[SevenNet-l3i5 (machine-learned potential)] Pb3SSnTe3 (No. 156): ΔHf = -0.26 eV atom⁻¹
[PBEsol] Sc-Au-Zn-In compound Sc3Au2Zn2In2 (No. 8): V/N = 18.8 A^3/atom